Computed values

Crystal, Symmetry, Case, Method, Theoretical band gap E_g [eV], expt.
K2NiF4-type SRO214, -, "(001) slab, film thickness 19.0 Å", HSE, 0.0, -
cobalt nickel boride CoNi2B, "Cmcm, No. 63", -, r2SCAN+SOC, 0.0, -
Co3PtNi2, -, "(100) film, about 11 Å thick (on the ordered crystal's own axes)", HISS, 0.0, -
calcium gold antimonide CaAuSb, -, "(10-10) slab, ca. 8 Å thick, outermost gold exchanged for indium", N12-SX, 0.0, -
Ti3Ir2CuGaAl2, "Amm2, No. 38", "(010) slab, film thickness 12.4 Å", HSE12s, 0.0, -
intermetallic Ta4Co5, "I4/mmm, No. 139", -, HSE, 0.0, -
A15 Ta3Au, -, -, HSE12, 0.0, "band gap 0 eV (A15, a metal, no gap)"
cobalt silver antimonide CoAgSb2, "P-3m1, No. 164", -, optB86b-vdW, 0.0, -